Crystal	Space group	System	measured	Functional	Work function Φ [eV]
MnP-type platinum silicide	-	(101) slab	PtSi (Pnma): work function = 5.4 eV (300 K)	LDA	5.3
KYbSe2	R-3m	(0001) surface	-	r2SCAN+rVV10	1.9
Hf4ON	P21/c	(100) slab	-	r²SCAN	3.8
GdO	Fm-3m	(311) surface	-	r²SCAN	3.0
Fe5SiB2	I4/mcm	(102) slab	-	r²SCAN	4.7
neodymium aluminum carbide (Nd3AlC)	Pm-3m	(110) slab	-	r²SCAN	2.2
HfFeAl intermetallic	Cmcm	(101) slab	-	r²SCAN	4.1
ordered Mg0.8Cd0.2Ag	P4/mmm	(103) slab	-	r²SCAN	4.0
molybdenum platinum silicide (MoPt3Si4)	Pnma	(210) slab	-	GGA-PBEsol	5.0
tetragonal tungsten disilicide	-	(110) slab	WSi2 (I4/mmm): work function = 4.62 eV	GGA-PBEsol	4.4
nickel palladium telluride (NiPdTe)	Pnma	(210) slab, spin polarization neglected	-	GGA-PBEsol	4.5
lanthanum magnesium nitride (La3MgN)	Pm-3m	(210) slab	-	r2SCAN+rVV10	2.7
TaPt4 intermetallic	I4/m	(110) slab	-	r²SCAN	5.0
Mg2Rh3Bi intermetallic	P-3m1	(01-11) slab	-	r²SCAN	4.1
CeNi2Sn2 intermetallic	P4/nmm	(112) slab	-	r²SCAN	3.9
palladium phosphide (Pd6P)	P21/c	(100) slab	-	r²SCAN	4.6